Task: estimate the optB88-vdW on rev-vdW-DF2 geometries result for an ordered monolayer of the thiol C10H5F17S (R-SH → RS* + ½ H2, R = 1H,1H,2H,2H-perfluorodecyl) on bare Ni(111) (3.21 molecules per nm², 1 per cell) (remark: not checked against measurements; uncertain by about 0.2 μB).
Answer: spin moment change Δm_s of the FM slab on coating -0.6 μB per molecule

Q: What does r2SCAN+rVV10 on rev-vdW-DF2 geometries give for an ordered monolayer of the sulfonic acid C6H6O3S (R-SO3H → RSO3* + ½ H2, R = phenyl) on pristine (0001) facet of Co (grafting density 4.76 molecules/nm², 2 per simulation cell) (remark: not checked against measurements; uncertain by about 0.2 μB)?
A: The spin moment change Δm_s of the FM slab on coating is 0.1 μB per molecule.